According to r2SCAN, HfFeSb (space group F-43m) has a Hf local moment of -0.27 μB and a Fe local moment of 1.52 μB. According to r2SCAN, Pa2CmO6 (space group P-3m1, trigonal) has a Pa local moment of 0.38 μB. At the r2SCAN+rVV10 level, As6Pa2Rb3U (space group C2/m, monoclinic) shows a Pa local moment of -0.09 μB and a U local moment of 1.57 μB. According to r2SCAN, MgMn2Zr3 (space group P4/mmm, tetragonal) has a Mn local moment of 3.77 μB. According to r2SCAN, K3La3O8Pu (space group R-3m, rhombohedral) has a Pu local moment of 3.56 μB. At the r2SCAN level, Fe3CoSi4 (space group R3) shows a Fe local moment of 1.14 μB and a Co local moment of 0.32 μB. According to r2SCAN, Ag7CuF12 (space group R-3, rhombohedral) has a Cu local moment of 1.10 μB. At the r2SCAN+rVV10 level, BrHSeU (space group R3m, rhombohedral) shows a U local moment of 1.67 μB, a Se local moment of -0.11 μB and a Br local moment of -0.04 μB. At the r2SCAN+rVV10 level, AgCl5PuTl (space group C2/c, monoclinic) shows a Pu local moment of 4.70 μB. According to r2SCAN, AlMnNi2 (space group Fm-3m, cubic) has a Ni local moment of 0.61 μB, a Mn local moment of 3.63 μB and an Al local moment of -0.04 μB. At the r2SCAN+rVV10 level, NaGaPaCl6 (space group P-31c) shows a Pa local moment of 0.93 μB. At the r2SCAN level, LuCmV2O8 (space group I-4m2) shows a μCm of 6.38 μB. According to r2SCAN, FeNb14Ta (space group P4/mmm, tetragonal) has a Fe local moment of 2.41 μB. According to r2SCAN, Co4V3Zn (space group P4/mmm, tetragonal) has a Co local moment of 1.31 μB and a Zn local moment of -0.04 μB. According to r2SCAN+U, CsCaUCl6 (space group P-31c) has a U local moment of 2.72 μB. At the r2SCAN+U level, Sr2FePtO6 (space group C2/m) shows a Pt local moment of 0.31 μB. At the r2SCAN level, La2Ni15Cu2 (space group R-3m) shows a La local moment of -0.10 μB. According to r2SCAN+rVV10, RbLiCrTe3 (space group P21/m) has a Cr local moment of 3.08 μB. According to r2SCAN, CuGa3Ni12 (space group P4/mmm, tetragonal) has a Cu local moment of 0.08 μB. According to r2SCAN, Sr7Ca (space group Fm-3m) has a Ca local moment of 0.07 μB. According to r2SCAN, Fe4Ti11Zn9 (space group Cmmm, orthorhombic) has a Fe local moment of 1.33 μB. According to r2SCAN+rVV10, AcRb2Te4U (space group P2/m, monoclinic) has a U local moment of 2.85 μB. At the r2SCAN level, CuNi4Y (space group Cmmm, orthorhombic) shows an Y local moment of -0.04 μB. At the r2SCAN+U level, KSrCrF6 (space group P-31c) shows a Cr local moment of 2.42 μB.